{"formula": "Pca2_1 ZrO2 (010) slab in vacuum (6 cation layers)", "case": "polar axis c, 2×1 cell, bare, 1 Ge for Zr per 54 Å² cell, dopants in the outermost cation layer", "xc": "r2SCAN+rVV10", "remark": "this method missed its lab check", "segregation energy from the film's middle (negative if favorable) [eV per Ge]": -0.467}
{"formula": "a free-standing (-111) film of 6 cation layers cut from monoclinic (P21/c) Hf0.5Zr0.5O2", "case": "Hf and Zr in alternate planes, with 2 H2O taken up on each face, doped with 1 Ge for Hf per 44 Å² cell, dopants in the outermost cation layer at the face with the higher vacuum level before doping", "xc": "one-shot HSE06 on r2SCAN+rVV10 orbitals and geometries", "remark": "the same calculation in r2SCAN+rVV10 missed its lab check; includes a lasting rearrangement of the host", "segregation energy from the film's middle (negative if favorable) [eV per Ge]": -0.674}